Simulation summary

RPBE//rev-vdW-DF2 predicts that cyclo[CCH(O)CH2CH2CCHCH2CH2](ads) + O(ads) → cyclo[CCH(O)CH2CH2CCHCHCH2](ads) + OH(ads) on Rh(100) (remark: a lower path, on which other bonds change too, may exist) has an activation barrier from the separately adsorbed reactants of 1.42 eV.

optB88-vdW//rev-vdW-DF2 predicts that the reaction Mo(CH2CHCH2)Cp(CO)2* + H* → MoCp(CO)2* + CH3CHCH2* on Mo(110) precovered with 4.6 H per nm² (1.75 nm² cell) (remark: the same calculation in rev-vdW-DF2 missed its lab check on clean surfaces' barriers; a bond is so stretched that an adsorbate may be little more than its pieces; an adsorbed state may be short-lived; a lower path, on which other bonds change too, may exist; the barrier may be too low, as DFT didn't follow the whole path; DFT didn't follow the whole path) has an activation barrier from the separately adsorbed reactants of 1.06 eV.